First-principles data

According to hybrid DFT (HSE06), cubic CsRbCa2F6 in Fm-3m, no. 225 has a computed least direct gap of 9.03 eV.